Simulation summary

formula, system, functional, total gallium spin population [electrons], total manganese spin population [electrons], total nitrogen spin population [electrons], total phosphorus spin population [electrons]
alpha-gallium(III) nitride, "manganese–phosphorus defect pair (Mn_Ga–P_N), charge q = 0, electron spin 2, symmetry ≈ C_3v", DD-PBE0 on HSE06 geometries, 0.10, 3.84, 0.21, -0.16